Computed values

## Fe2 Mn1 Ti3 in P4/mmm
r2SCAN results
remark: doubtful: it includes the strain energy of another functional's geometry
energy of formation: -0.19 eV/atom